Computed values

[Mg(C$_{3}$H$_{2}$O$_{4}$)(H$_{2}$O)$_{4}$] dissolved in water, octahedral, singlet, ligand bound by 2 carboxyl O; ligand, in any protonation state: malonate | ωB97M-V/SMD//B3LYP-D4 with no outer waters | q$_{IAO}$(Mg): 1.65 e | intrinsic atomic orbital charge on the malonate ligand: -1.85 e | average intrinsic atomic orbital (IAO) charge per coordinated water molecule: 0.05 e | net atomic charge of the most positive H from IAO population analysis: 0.433 e
rock-salt SnAs (space group Fm-3m) | r2SCAN | lattice parameter along the a axis: 5.750 Å [experiment: a = 5.7 Å (rock salt)]
an O vacancy with added F near the interface of amorphous SiO2 on amorphous InGaZnO4, 2.2 Å into the amorphous InGaZnO4 from interface 1 | r2SCAN (remark: one site in one model; a lower structure may be missing; not checked against measurements) | E$_{bind}$ of F (isolated-atom reference, positive = stable against loss of the atom), E$_{F}$ at the amorphous InGaZnO$_{4}$ VBM: 4.10 eV | E$_{b}$(F) at E$_{F}$ = midgap of a-InGaZnO$_{4}$ (vs. free F atom, E$_{b}$ > 0 means bound): 4.85 eV | energy gain on capture of a free F atom (positive if bound), Fermi level at the a-InGaZnO$_{4}$ conduction band minimum: 5.61 eV
ZrCl4 adsorbed on bare rutile SnO2(110), coverage 0.78 per nm², intact | r2SCAN+rVV10 (remark: partly dissociated, with a bond stretched by over 18%; at best metastable, as a reacted form is lower in r2SCAN+rVV10) | shortest adsorbate–surface Cl–Sn distance: 2.47 Å | shortest adsorbate–surface Zr–O distance: 2.11 Å | largest adsorption-induced change in Zr-Cl bond length: 0.427 Å
low-cristobalite SiO$_{2}$(101) with 4.9 single silanol groups per square nanometre, reaction O-SiMe2(NMe2)* + MeOH → O-SiMe2(OMe)* + HNMe2 (co-reactant's ligand exchange; following O-H* + SiMe2(NMe2)2 → O-SiMe2(NMe2)* + HNMe2; the grafted Si is bonded to one O of the surface), surface supercell of 1.63 nm² | RPBE//r2SCAN+rVV10 (remark: r2SCAN+rVV10 missed its lab check on barriers; a higher saddle may lie on the way) | activation energy from the adsorbed state: 1.61 eV | relative energy of the transition state (zero = separated reactants): 1.35 eV
polar tetragonal (P4mm) BaTiO$_{3}$(001) slab between the (001) faces of two short-circuited silver electrodes, 17 cation planes thick, ending in BaO, fcc Ag strained to fit the film, abrupt single-domain model | PBEsol on r2SCAN+rVV10 geometries (remark: the same calculation in r2SCAN+rVV10 missed its lab check; sensitive to the k-mesh; includes any change in the interface's bonding) | change in the interfacial barrier E$_{C}$ − E$_{F}$ on ferroelectric switching (P away from minus toward the electrode): 0.69 eV
TiF(OH)$_{2}$⁺ formation via neutral loss of OH from TiF(OH)$_{3}$⁺ in the gas phase | ωB97M-V//ωB97X-D3(BJ) (remark: not checked against measurements) | energy of dissociation at 0 K: 1.57 eV
single Si adatom on the Y-terminated surface of the CrB-type YSi(010) slab, bulk-truncated surface, most stable termination | PBEsol + transition-state theory with r2SCAN vibrations (remark: the same calculation in r2SCAN missed its lab check on pure metals' adatoms; this ideal face wouldn't be stable in equilibrium) | log10[D$_{d}$ (cm²/s)] along [001] at T = 300 °C: -13.4